Calculated properties

At the r2SCAN+D4 level, the (10-10) Zn2MgF6 surface [P-31m] (13.3 Å thick layer) shows a surface energy σ of 0.95 J m-2.

At the HSE06 hybrid DFT level, the (110) surface of Ti2MoAu [Fm-3m] (6.7 Å film) (remark: doubtful: it includes the strain energy of another functional's geometry) shows a surface energy σ of 2.22 J m-2.

At the r2SCAN meta-GGA level, the (010) tin monoxide surface [P212121] (8.2 Å thick layer) shows a surface energy σ of 0.51 J m-2.

According to r2SCAN+SOC, the (100) In2Tl3I5 surface [C2/m] (14.0 Å thick layer) (remark: doubtful: it includes the strain energy of another functional's geometry) has a surface energy σ of 0.12 J m-2.

At the DFT-LDA level, the (10-10) SnIn5 surface [R32] (9.9 Å thick layer) (remark: doubtful: it includes the strain energy of another functional's geometry) shows a surface energy σ of 0.48 J m-2.

At the HSE12s level, the (0001) surface of Ru6Pt [R-3m] (15.4 Å film) (remark: doubtful: it includes the strain energy of another functional's geometry) shows a surface energy σ of 2.69 J m-2.

According to HSE06 hybrid DFT, the (100) Ag3Pt surface [I4/mmm] (4.0 Å thick layer) (remark: doubtful: it includes the strain energy of another functional's geometry) has a surface energy σ of 1.06 J m-2.

According to MEAM (force field), the (100) surface of V4Pd [Fmmm] (9.2 Å film) has a surface energy σ of 2.46 J m-2.

According to EAM (force field), the (11-20) Ni4PdPt2 surface [R3m] (4.0 Å thick layer) has a surface energy σ of 2.19 J m-2.

At the PET-MAD-S 1.6 (machine-learned potential) level, the (110) surface of La5PSe4 [I4/mmm] (9.0 Å film) shows a surface energy σ of 0.59 J m-2.

According to SevenNet-l3i5 (machine-learned potential), the (100) AlInBaTe4 surface [P4/nbm] (12.8 Å thick layer) has a surface energy σ of 0.11 J m-2.

According to r2SCAN meta-GGA, the (001) titanium diselenide surface [Fd-3m] (10.0 Å thick layer) has a surface energy σ of 0.39 J m-2.

At the r2SCAN meta-GGA level, the (100) SnPtRuSc surface [I-4m2] (8.6 Å thick layer) shows a surface energy σ of 1.66 J m-2.

According to GGA-PBEsol, the (010) Y5CaSe6 surface [C2/m] (18.1 Å thick layer) has a surface energy σ of 1.04 J m-2.

At the r2SCAN+D3(BJ)-ATM+SOC level, the (10-10) K2CsAt3 surface [P-3m1] (9.0 Å thick layer) (remark: doubtful: it includes the strain energy of another functional's geometry) shows a surface energy σ of 0.28 J m-2.

According to r2SCAN meta-GGA, the (110) CuSrGe surface [I41md] (12.1 Å thick layer) has a surface energy σ of 0.88 J m-2.

According to GGA-PBEsol, the (001) surface of LaRhAl2 [Cmcm] (10.9 Å film) has a surface energy σ of 1.52 J m-2.

At the HISS level, the (001) GaY2Te surface [Cmcm] (10.3 Å thick layer) (remark: doubtful: it includes the strain energy of another functional's geometry) shows a surface energy σ of 1.12 J m-2.

At the HSE06 hybrid DFT level, the (10-11) In3Se2 surface [R-3m] (7.0 Å thick layer) (remark: doubtful: it includes the strain energy of another functional's geometry) shows a surface energy σ of 0.45 J m-2.

At the HSE06 hybrid DFT level, the (11-20) Al2NiSr surface [R-3m] (10.4 Å thick layer) (remark: doubtful: it includes the strain energy of another functional's geometry) shows a surface energy σ of 1.09 J m-2.

According to r2SCAN meta-GGA, the (001) surface of marrite (PbAgAsS3) (10.9 Å thick layer) has a surface energy σ of 0.28 J m-2.

According to PET-OMAD-S (machine-learned potential), the (100) Ir2HfSc surface [I4/mmm] (8.8 Å thick layer) has a surface energy σ of 1.86 J m-2.

At the bond-order (force field) level, the (010) ZnCd2Te3 surface [Cc] (13.5 Å thick layer) shows a surface energy σ of 0.63 J m-2.

According to LAK, the (110) gallium arsenate surface [C2221] (15.0 Å thick layer) (remark: doubtful: it includes the strain energy of another functional's geometry) has a surface energy σ of 0.89 J m-2.

At the GAM level, the (10-10) PtLa2As2 surface [P63/mmc] (15.0 Å thick layer) (remark: doubtful: it includes the strain energy of another functional's geometry) shows a surface energy σ of 0.90 J m-2.

At the r2SCAN meta-GGA level, the (100) PdYBC surface [P4/nmm] (9.3 Å thick layer) shows a surface energy σ of 1.90 J m-2.

According to r2SCAN+SOC, the (111) thallium hexachloroplatinate surface [Fm-3m] (22.4 Å thick layer) has a surface energy σ of 0.09 J m-2.

According to r2SCAN+SOC, the (101) surface of HfTi2Si2 [P4/mbm] (7.5 Å film) (remark: doubtful: it includes the strain energy of another functional's geometry) has a surface energy σ of 2.45 J m-2.

At the GGA-PBEsol level, the (100) surface of NaZnAsO4 [I-4] (7.7 Å film) shows a surface energy σ of 0.61 J m-2.

According to GGA-PBEsol, the (110) surface of Sc2RuIr [Fm-3m] (9.0 Å film) has a surface energy σ of 2.26 J m-2.

At the PET-OMat-S (machine-learned potential) level, the (010) Au2Sr2Sb surface [Immm] (9.9 Å thick layer) shows a surface energy σ of 0.35 J m-2.

According to r2SCAN meta-GGA, the (101) Bi2CuTi4 surface [I4/mcm] (8.7 Å thick layer) has a surface energy σ of 1.43 J m-2.